First-principles data

[PBE] rock-salt germanium(II) telluride, +3% biaxial (001) strain at constant perpendicular cell length (remark: doubtful): elastic strain energy = 20.11 meV per atom
[MACE-MPA-0 (machine-learned potential)] rhombohedral CdZnSn2O6 [R3, #146], +2.25% strain along the [0001] axis, no transverse cell relaxation: elastic strain energy = 3.033 meV per atom, uniaxial stress σ (positive in tension) = 3.282 GPa